DFT results

| Formula | Space group | observed | Method | Formation energy per atom [eV/atom] |
|---|---|---|---|---|
| Ag1 Au5 Cu6 | No. 65 | - | r2SCAN meta-GGA | -0.03 |
| Cr5Ir6Al | Immm | - | r2SCAN meta-GGA | -0.35 |
| Ge1 Ir2 Y2 | No. 15 | - | r2SCAN meta-GGA | -0.95 |
| Ag5 Ga1 Mg2 | No. 55 | - | r2SCAN meta-GGA | -0.12 |
| Al2 Rh1 V1 | No. 123 | - | r2SCAN meta-GGA | -0.69 |
| F3 P1 S1 | No. 14 | - | r2SCAN+rVV10 | -2.12 |
| C2H6N2O | No. 14 | - | r2SCAN+rVV10 | -0.43 |
| L21 Fe2VSn | - | - | r2SCAN meta-GGA | 0.04 |
| Tl2ZrTe3 | P21/m | - | r2SCAN+rVV10 | -0.71 |
| BaFe2GeN2 | P21/m | - | r2SCAN meta-GGA | -0.33 |
| Mo1 O4 P1 | No. 63 | - | r2SCAN+U | -2.34 |
| Nb11 W1 | No. 71 | - | r2SCAN meta-GGA | -0.01 |
| MgZr2Al | P4/mmm | - | r2SCAN meta-GGA | -0.21 |
| Na1 P2 Pt1 Rb1 | No. 63 | - | r2SCAN meta-GGA | -0.65 |
| Ag1 Mg8 Sn2 | No. 12 | - | r2SCAN meta-GGA | -0.10 |
| Gd1 Ni1 O3 | No. 167 | - | r2SCAN+U | -2.42 |
| O12 S3 Sb2 | No. 14 | formation enthalpy = -575 kcal/mol (298 K) | r2SCAN meta-GGA | -1.38 |
| F5 O1 Sn2 | No. 12 | - | r2SCAN meta-GGA | -2.49 |
| Rb2Pb2(CO3)3 | I213 | - | r2SCAN meta-GGA | -1.65 |
| Mg5Ag4 | P63/mcm | - | r2SCAN meta-GGA | -0.16 |
| La2ScIn2 | Immm | - | r2SCAN meta-GGA | -0.50 |
| MoCo4Pt | F-43m | - | r2SCAN meta-GGA | 0.00 |
| As1 Te1 Y1 | No. 62 | - | r2SCAN+rVV10 | -1.35 |
| Lu1 Mn2 | No. 63 | - | r2SCAN meta-GGA | -0.11 |
| Ta5Sn2Si | I4/mcm | - | r2SCAN meta-GGA | -0.22 |
| Cs2Na2NpS4 | C2/m | - | r2SCAN+rVV10 | -1.55 |
| 19H-SiC | - | SiC (phase not stated): formation enthalpy = -65.3 kJ/mol (298 K, marked uncertain) | r2SCAN meta-GGA | -0.30 |
| Be1 C2 Th2 | No. 139 | - | r2SCAN meta-GGA | -0.38 |
| Al2 C1 N1 Sc6 | No. 225 | - | r2SCAN meta-GGA | -0.96 |
| KAg2HfF8 | P-1 | - | r2SCAN meta-GGA | -2.70 |
| Cs2U3ReO12 | R-3m | - | r2SCAN+U | -2.89 |
| C12H34N2Nd2O26P4 | No. 2 | - | r2SCAN+rVV10 | -1.16 |